Computed values

We ran B3LYP-D4/C-PCM with no outer waters on the monocation [Ag(C₂H₇NO)(H₂O)]⁺ in water solution (distorted T-shaped, singlet, ligand bound by 1 alcohol OH and 1 amine N, protonated at coordinated alcohol O; ligand, in any protonation state: ethanolamine) and found that its Ag–N(amine) bond length is 2.171 Å, its bond length from Ag to the ligand's alcohol OH is 2.736 Å and its Ag–O(water) bond distance is 2.201 Å.
When β-Ga2O3 (C2/m) with Sc on 4.17% of the Ga sites (1.6×10²¹ cm⁻³) (periodic array of neutral dopants, site beside 6 O, at the undoped r2SCAN lattice, site symmetry m, no spin-orbit coupling) is calculated with TASK on r2SCAN geometries (remark: not checked against measurements), the rms electron–impurity matrix element times supercell volume at momentum transfer 0.67 Å⁻¹, 1.21 eV from the band edge is 50 eV Å³.